DFT results

1. hexagonal NaPd5 (No. 191): r2SCAN meta-GGA formation energy 0.02 eV per atom
2. Hf2CI2 (C2/m), no spin: r2SCAN+rVV10 formation energy -0.96 eV per atom
3. tetragonal GeSi9 (No. 82): HSE06+D3 formation energy 0.00 eV per atom
4. hexagonal InW2N3 (No. 187): r2SCAN meta-GGA formation energy -0.45 eV per atom
5. trigonal Rb2TlPt3Ir3B7N7Te12 (No. 143): r2SCAN+rVV10 formation energy -0.81 eV per atom
6. cubic Sc3ZrC3 (No. 214): DFT (PBEsol) formation energy -0.61 eV per atom
7. triclinic NaLi5Ga7AlSb2Te12 (No. 1): r2SCAN meta-GGA formation energy -0.67 eV per atom
8. orthorhombic Cd2Zn2PSe2Br (No. 17): r2SCANh formation energy -0.69 eV per atom
9. monoclinic NaTa7Nb2C9 (No. 10): r2SCAN meta-GGA formation energy -0.55 eV per atom
10. monoclinic BiAs3O6 (No. 7): HSE06 hybrid DFT formation energy -1.20 eV per atom
11. tetragonal Ca4Y2InO4 (No. 139): r2SCAN meta-GGA formation energy -2.35 eV per atom
12. tetragonal Zn5Re2N8 (No. 81): r2SCAN meta-GGA formation energy -0.14 eV per atom
13. monoclinic Hf2Ti4N5 (No. 12): r2SCAN meta-GGA formation energy -1.80 eV per atom
14. Ti3Cu2Hg2Zn2 (I4/mmm): r2SCAN meta-GGA formation energy -0.07 eV per atom
15. Li21Pd16H21 (I4/mmm): r2SCAN meta-GGA formation energy -0.43 eV per atom
16. hexagonal Ti24Ga6Ge6O (No. 189), nonmagnetic calculation: r2SCAN meta-GGA formation energy -0.61 eV per atom
17. monoclinic CdSnSbP (No. 9): r2SCAN+rVV10 formation energy -0.09 eV per atom
18. orthorhombic W3BC (No. 63): r2SCAN meta-GGA formation energy -0.14 eV per atom
19. hexagonal SiO2 (No. 191): r2SCAN meta-GGA formation energy -2.99 eV per atom; vs measured: SiO2 (phase not stated): formation enthalpy = -910.9 kJ/mol (298.15 K, solid)
20. trigonal Y7Sc4SbN12 (No. 156): r2SCANh formation energy -1.75 eV per atom
21. triclinic CaMo3S4 (No. 2): r2SCAN+rVV10 formation energy -1.17 eV per atom
22. AgMgAsS3 (P213): r2SCAN meta-GGA formation energy -0.62 eV per atom
23. B20 RuGe (No. 198): r2SCAN meta-GGA formation energy -0.26 eV per atom
24. La3TiO6 (Cmc21): r2SCAN+U+rVV10 formation energy -3.59 eV per atom